clean (10-10) face of InN, reaction Be (adatom) + In (top layer) → Be (top layer) + In (adatom) (incorporation of an adatom), 1.61 nm² simulation cell by r²SCAN+rVV10 (remark: a carrier lies partly on the slab's underside) → Bader charge of the Be atom (as an adatom) 1.65 e, Bader charge of the Be atom (in the top layer) 1.72 e
gas-phase reaction Sn(iPr)(NMe2)3 → Sn(iPr)(NMe2)2 + NMe2 by ωB97M(2)//PBE0-D3(BJ) (remark: not checked against measurements) → BDE at 298 K 255.0 kJ/mol
second intermediate in the aqueous cleavage of the Si-N bond of Si(NH2)3-NHSi(NH2)3 (a cluster model of silicon nitride) by HF with H3O⁺, 3 further explicit waters, etchant at 1 mol/L, its parts already together, associative path; at this point: adduct by ωB97M-V/SMD//B3LYP-D4 → Wiberg index of the scissile Si–N bond to the leaving group 0.78, net atomic charge of the silicon centre from intrinsic atomic orbitals 1.80 e, IAO charge q(N) of the leaving atom -1.19 e, Wiberg bond order of the new Si–F bond 0.57
InAl7N8 (space group Cm), interstitial Ru, an ordered alloy by DD-RSH-CAM (remark: a lower state may be missing; less sure for a partly filled d or f shell; a charge may not be stable; not converged with the cell's size; this method missed its lab check) → E(1-/2-) - E_VBM 5.16 eV, E_CBM - E(1-/2-) 0.07 eV
fcc Ir(111) with a single Cl adatom per supercell, in-plane cell area 102 Å² by r2SCAN → average Ir-Cl bonding distance, added atoms to substrate atoms 2.49 Å
the gas-phase abstraction Ru(CH2CHCHCH2)(PhEt) + H → Ru(cyclo[C(CH2CH2)CHCHCHCHCH])(CH2CHCHCH2) + H2, PhEt: ethylbenzene by PW6B95-D3(BJ)//ωB97X-D3(BJ) (remark: the same calculation in ωB97M-V missed its lab check on activation energies) → H(TS) − H(separated reactants) at 298 K on the doublet (S = 1/2) surface 29.0 kJ/mol
MgO (space group Fm-3m), Nb on Mg's site, in its lowest form at each charge by r2SCAN (remark: the supercell may bias an open shell's anisotropy; not checked against measurements) → lowest eigenvalue of the elastic dipole tensor in charge state +2, with the Fermi level at the VBM (positive for lattice expansion) 7.6 eV, intermediate principal value of the elastic dipole tensor (positive = expansive) for charge state +2, Fermi level at the VBM 9.6 eV, largest eigenvalue of the defect force-dipole tensor at charge +2, with the Fermi level at the valence band edge (positive when the defect expands the lattice) 9.6 eV
gaseous GeH3(OH), name: hydroxygermane by binary-encounter-Bethe (BEB) theory on Hartree-Fock orbitals with an ωB97M-V threshold (remark: not checked against measurements) → total ionisation cross section σ_ion for 100 eV electrons 5.89 Å², total ionisation cross section σ_ion for 200 eV electrons 4.67 Å², total ionisation cross section σ_ion for 500 eV electrons 2.74 Å², total ionisation cross section σ_ion for 1000 eV electrons 1.66 Å²
BaIrGe3 (space group I4mm), r2SCAN structure by HSE06 → average Fermi velocity 7.44 ×10⁵ m/s
solid Ru(C5Me5)(C6H9O) (C6H9O has SMILES C=C(C)C=C(C)[O-]), molecular crystal, space group P212121, 4 formula units per primitive cell by rev-vdW-DF2 → average Ru–O bond length 2.180 Å, average Ru–C bond length 2.183 Å, shortest intermolecular O···H distance 2.38 Å, minimum intermolecular H–H distance 2.18 Å, shortest intermolecular C···H distance 2.79 Å
N at the Rh Σ11 (113) symmetric tilt GB with [1-10] tilt axis (fcc), 1 solute atom per 0.84 nm² by RPBE (remark: the same calculation in r2SCAN missed its lab check) → E_seg at the most stable segregation site, relative to an interstitial site in bulk Rh (negative if bound) -0.42 eV
gas-phase oxidative addition RhCp + H2O → RhHCp(OH) by ωB97X-D3(BJ) → ΔSr(T = 298 K, P = 1 bar) -151.8 J/(mol K), ΣZPE(products) − ΣZPE(reactants) 6.0 kJ/mol